{"formula": "Au2NbSe", "sg": "R-3m", "xc": "GGA-PBEsol", "bulk modulus B [GPa]": 124}
{"formula": "ZrCoSi3", "sg": "Cmmm", "xc": "PET-OMat-S (machine-learned potential)", "bulk modulus B [GPa]": 145}